DFT results

Q: What does HSE06 ΔSCF on r2SCAN+rVV10 geometries give for an N atom (in C4H10N; bonded to 2 C, and to Si of the surface) of reacted SiH2(NEt2)2 (split into C4H12NSi (on O) and C4H10N (on Si)) on surface of dried amorphous SiO₂, with exposed Si atoms under strain and 1.4 free OH per square nanometre (0.69 nm⁻² coverage) (remark: its lab check passed, but had no case like this; one small patch, and a learned potential made the glass; the surface is metastable, as it has a lower form; other products may be lower)?
A: The N 1s core-electron binding energy (CEBE) from the adsorbate-free substrate's vacuum level on a scale anchored to one measured line is 403.98 eV.

Task: estimate the PBEsol ΔSCF on r2SCAN+rVV10 geometries result for a surface N atom (bonded to 2 Si, and to S of the adsorbate; 0.2 Å below the adsorbate-free surface's top heavy atom) beside reacted EtSH (split into C2H5S (on N and Si) and H (on Si)) on clean (0001) surface of β-Si₃N₄ (0.67 nm⁻² coverage) (remark: its lab check passed, but had no case like this; the surface is metastable, as it has a lower form; other products may be lower).
Answer: N 1s core-electron binding energy (CEBE) from the adsorbate-free substrate's vacuum level on a scale anchored to one measured line 404.38 eV and XPS chemical shift of N 1s from the substrate component 1.57 eV

Task: estimate the HSE06 ΔSCF on r2SCAN+rVV10 geometries result for an N atom (in C6H18HfN3; bonded to 2 C and Hf, and to Hf of the surface; one of 2 alike) of reacted Hf(NMe2)4 (split into C6H18HfN3 (on Hf and O) and C2H7N (with H from the slab, with no bond to the surface)) on hydroxyl-covered monoclinic HfO₂(-111) with OH densities of 2.3 nm⁻² (terminal) and 2.3 nm⁻² (bridging) (0.76 nm⁻² coverage) (remark: its lab check passed, but had no case like this; other products may be lower).
Answer: N 1s core-electron binding energy (CEBE) from the adsorbate-free substrate's vacuum level on a scale anchored to one measured line 403.16 eV

Task: estimate the r2SCAN ΔSCF on r2SCAN+rVV10 geometries result for an N atom (bonded to 2 C and Hf, and to Ru of the surface; one of 2 alike) of intact adsorbed Hf(NMe2)4 on Ru(0001)-(2×2) with 0.25 ML of O in hcp sites (0.99 nm⁻² coverage) (remark: its lab check passed, but had no case like this).
Answer: N 1s binding energy (referenced to the Fermi level, calibrated to one measured line) 397.57 eV